Computed values

According to r²SCAN on HSE06 geometries, substitutional Ni in silicon (Si) (charge -1, spin 1/2, about Cs symmetry, nucleus: Si with 4 Si at 2.36 to 2.39 Å, 3.86 Å from the atom with the most spin, mean of 2 alike) (remark: not the lowest state that a search found; the ground state is unsure; the isotropic part lacks core polarization) has an isotropic part of the ²⁹Si hyperfine tensor of 5.51 MHz and an anisotropic part b of the silicon-29 hyperfine interaction (where A∥ = a + 2b) of 0.66 MHz.